Simulation summary

When CuAu2SbSe4 (I-4) is calculated with DFT-PBEsol (remark: doubtful: the cell and its end members may not have kept one structure), the energy relative to the composition-weighted average of Cu3SbSe4 and Au3SbSe4 in their I-42m forms is 1.905 meV atom⁻¹.